Computed values

With PBEsol+SOC, we obtain for BaIrNiCu (space group R3m) a density of states within about 0.2 eV of the Fermi energy of 0.719 states/eV per atom.
Calculations on the (110) cubic Ru2ScZr surface (space group Fm-3m) (6.8 Å slab) with WC yield a density of states within about 0.2 eV of the Fermi energy of 1.101 states/eV per atom.
Calculations on the (100) orthorhombic AuBa2Se surface (space group Pmmn) (9.1 Å slab) with DFT-r2SCAN yield a density of states within about 0.2 eV of the Fermi energy of 0.609 states/eV per atom.
With DFT-r2SCAN, we obtain for the (001) monoclinic C3Nb2Zr2 surface (space group C2/m) (16.0 Å slab) a density of states within about 0.2 eV of the Fermi energy of 0.486 states/eV per atom.